Simulation summary

Compound & Symmetry & Theory & Result \\
\hline
CoPd$_{2}$ & I4/mmm & PBEsol & plasma energy (carriers by spin, majority) 5.1 eV; states at Fermi level (carriers by spin, majority) 0.18 per eV per atom; electron phonon coupling lambda (carriers by spin, majority) 0.10; transport electron phonon coupling (carriers by spin, majority) 0.093; plasma energy (carriers by spin, minority) 4.1 eV; states at Fermi level (carriers by spin, minority) 0.79 per eV per atom \\
Y$_{2}$PSe & R$\bar{3}$m & r²SCAN & plasma energy 4.6 eV; root mean square Fermi speed 0.75 ×10⁶ m/s; coupling weighted logarithmic mean phonon energy 19 meV; coupling weighted root mean square phonon energy 22 meV; lambda times mean square phonon energy 140 meV²; phonon energy below which half of lambda lies 18 meV \\
SrRh2P2 & I4/mmm & r²SCAN & plasma energy 4.3 eV; root mean square Fermi speed 0.49 ×10⁶ m/s; coupling weighted logarithmic mean phonon energy 16 meV; coupling weighted root mean square phonon energy 22 meV; lambda times mean square phonon energy 290 meV²; phonon energy below which half of lambda lies 16 meV \\
LaAg$_{2}$Zn$_{3}$ & P6/mmm & r²SCAN & plasma energy (a) 5.0 eV; plasma energy (c) 5.3 eV \\
MgNb$_{3}$Ru$_{4}$ & I4/mmm & r²SCAN & plasma energy 3.4 eV; root mean square Fermi speed 0.41 ×10⁶ m/s; states of both spins at Fermi level 0.41 per eV per atom; electron phonon coupling lambda 0.66; transport electron phonon coupling 0.71; phonon energy below which half of the transport coupling lies 16 meV \\
Ca$_{2}$ZrIr$_{3}$ & P6$_{3}$/mmc & r²SCAN & plasma energy 3.8 eV; root mean square Fermi speed 0.35 ×10⁶ m/s; states of both spins at Fermi level 0.88 per eV per atom; electron phonon coupling lambda 1.98; transport electron phonon coupling 1.60; phonon energy below which half of the transport coupling lies 7.1 meV \\
Pd$_{2}$PtAg & Cmmm & PBEsol + spin-orbit coupling & plasma energy (a) 5.2 eV; plasma energy (b) 5.2 eV; plasma energy (c) 6.5 eV \\
L21 Rh$_{2}$MnAl & - & PBEsol & plasma energy (carriers by spin, each) 2.4 eV; states at Fermi level (carriers by spin, each) 0.29 per eV per atom; electron phonon coupling lambda (carriers by spin, each) 0.21; transport electron phonon coupling (carriers by spin, each) 0.23 \\
Hf$_{4}$GaGe & I422 & r²SCAN & plasma energy 3.6 eV; root mean square Fermi speed 0.40 ×10⁶ m/s; states of both spins at Fermi level 0.61 per eV per atom; electron phonon coupling lambda 0.34; transport electron phonon coupling 0.36; phonon energy below which half of the transport coupling lies 13 meV \\
ThRhSn & P$\bar{6}$2m & r²SCAN & plasma energy (a) 1.6 eV; plasma energy (c) 2.9 eV \\
Er$_{5}$Si$_{3}$ & P6$_{3}$/mcm & r²SCAN & plasma energy 1.9 eV; root mean square Fermi speed 0.27 ×10⁶ m/s; coupling weighted logarithmic mean phonon energy 11 meV; coupling weighted root mean square phonon energy 17 meV; lambda times mean square phonon energy 90 meV²; phonon energy below which half of lambda lies 11 meV \\
SrAu$_{2}$ & Imma & r²SCAN & plasma energy 4.7 eV; root mean square Fermi speed 0.87 ×10⁶ m/s; states of both spins at Fermi level 0.28 per eV per atom; electron phonon coupling lambda 0.31; transport electron phonon coupling 0.31; phonon energy below which half of the transport coupling lies 5.2 meV \\
La$_{2}$Pd$_{2}$In & P4/mbm & r²SCAN & plasma energy 3.5 eV; root mean square Fermi speed 0.40 ×10⁶ m/s; states of both spins at Fermi level 0.71 per eV per atom; electron phonon coupling lambda 0.59; transport electron phonon coupling 0.62; phonon energy below which half of the transport coupling lies 8.9 meV \\
Y3RhIn5 & P-62m & r²SCAN & plasma energy 3.1 eV; root mean square Fermi speed 0.54 ×10⁶ m/s; states of both spins at Fermi level 0.30 per eV per atom; electron phonon coupling lambda 0.20; transport electron phonon coupling 0.22; phonon energy below which half of the transport coupling lies 13 meV \\
BaIn$_{2}$ & Imma & r²SCAN & plasma energy 2.2 eV; root mean square Fermi speed 0.55 ×10⁶ m/s; states of both spins at Fermi level 0.20 per eV per atom; electron phonon coupling lambda 0.18; transport electron phonon coupling 0.18; phonon energy below which half of the transport coupling lies 9.4 meV \\
CaGaSn & P63/mmc & PBEsol + spin-orbit coupling & plasma energy 2.0 eV; root mean square Fermi speed 0.51 ×10⁶ m/s; states of both spins at Fermi level 0.15 per eV per atom; electron phonon coupling lambda 0.14; transport electron phonon coupling 0.14; phonon energy below which half of the transport coupling lies 15 meV \\
Sc$_{2}$Rh$_{5}$SiB$_{2}$ & P4/mbm & r²SCAN & plasma energy 3.2 eV; root mean square Fermi speed 0.52 ×10⁶ m/s; states of both spins at Fermi level 0.19 per eV per atom; electron phonon coupling lambda 0.27; transport electron phonon coupling 0.33; phonon energy below which half of the transport coupling lies 14 meV \\
SrHgSn & P63mc & PBEsol + spin-orbit coupling & plasma energy (a) 1.8 eV; plasma energy (c) 1.1 eV \\
CaRu$_{2}$As$_{2}$ & I4/mmm & r²SCAN & plasma energy 3.8 eV; root mean square Fermi speed 0.61 ×10⁶ m/s; states of both spins at Fermi level 0.27 per eV per atom; electron phonon coupling lambda 0.27; transport electron phonon coupling 0.29; phonon energy below which half of the transport coupling lies 14 meV \\
Sc3PtGa5 & P-62m & PBEsol + spin-orbit coupling & plasma energy (a) 2.4 eV; plasma energy (c) 2.9 eV \\
Ti4Ga3Al & Pmmm & r²SCAN & plasma energy 4.9 eV; root mean square Fermi speed 0.47 ×10⁶ m/s; coupling weighted logarithmic mean phonon energy 21 meV; coupling weighted root mean square phonon energy 25 meV; lambda times mean square phonon energy 210 meV²; phonon energy below which half of lambda lies 23 meV \\
Mo3S4 & R-3 & r²SCAN & plasma energy (a) 1.7 eV; plasma energy (c) 1.6 eV \\
YNi$_{4}$As$_{2}$ & P4$_{2}$/mnm & r²SCAN & plasma energy 2.8 eV; root mean square Fermi speed 0.25 ×10⁶ m/s; states of both spins at Fermi level 0.65 per eV per atom; electron phonon coupling lambda 0.26; transport electron phonon coupling 0.29; phonon energy below which half of the transport coupling lies 18 meV \\
HfCu$_{2}$P$_{2}$ & P$\bar{3}$m1 & PBEsol + spin-orbit coupling & plasma energy 2.9 eV; root mean square Fermi speed 0.63 ×10⁶ m/s; coupling weighted logarithmic mean phonon energy 19 meV; coupling weighted root mean square phonon energy 26 meV; lambda times mean square phonon energy 90 meV²; phonon energy below which half of lambda lies 16 meV \\
Ta$_{3}$B$_{2}$ & P4/mbm & r²SCAN & plasma energy (a) 4.3 eV; plasma energy (c) 5.5 eV \\
Hf$_{2}$Ag & I4/mmm & PBEsol + spin-orbit coupling & plasma energy 3.6 eV; root mean square Fermi speed 0.48 ×10⁶ m/s; coupling weighted logarithmic mean phonon energy 9.8 meV; coupling weighted root mean square phonon energy 12 meV; lambda times mean square phonon energy 32 meV²; phonon energy below which half of lambda lies 11 meV \\
DyCdGa & P-62m & r²SCAN & plasma energy 1.7 eV; root mean square Fermi speed 0.46 ×10⁶ m/s; states of both spins at Fermi level 0.12 per eV per atom; electron phonon coupling lambda 0.10; transport electron phonon coupling 0.12; phonon energy below which half of the transport coupling lies 13 meV \\
CaSi3 & I4/mmm & r²SCAN & plasma energy 4.6 eV; root mean square Fermi speed 0.73 ×10⁶ m/s; states of both spins at Fermi level 0.28 per eV per atom; electron phonon coupling lambda 0.52; transport electron phonon coupling 0.55; phonon energy below which half of the transport coupling lies 21 meV \\
Mo2Si & I4/mcm & r²SCAN & plasma energy 4.8 eV; root mean square Fermi speed 0.44 ×10⁶ m/s; states of both spins at Fermi level 0.67 per eV per atom; electron phonon coupling lambda 0.67; transport electron phonon coupling 0.71; phonon energy below which half of the transport coupling lies 20 meV \\
Ta$_{4}$NbRh & Cmmm & r²SCAN & plasma energy 5.0 eV; root mean square Fermi speed 0.57 ×10⁶ m/s; states of both spins at Fermi level 0.50 per eV per atom; electron phonon coupling lambda 0.27; transport electron phonon coupling 0.27; phonon energy below which half of the transport coupling lies 18 meV \\
Ta4Nb4Ru & I4/mmm & r²SCAN & plasma energy 5.6 eV; root mean square Fermi speed 0.46 ×10⁶ m/s; coupling weighted logarithmic mean phonon energy 14 meV; coupling weighted root mean square phonon energy 18 meV; lambda times mean square phonon energy 250 meV²; phonon energy below which half of lambda lies 17 meV \\
fluorite PaO$_{2}$ & - & PBEsol + spin-orbit coupling & plasma energy 2.8 eV; root mean square Fermi speed 0.19 ×10⁶ m/s; states of both spins at Fermi level 1.10 per eV per atom; electron phonon coupling lambda 0.35; transport electron phonon coupling 0.41; phonon energy below which half of the transport coupling lies 42 meV \\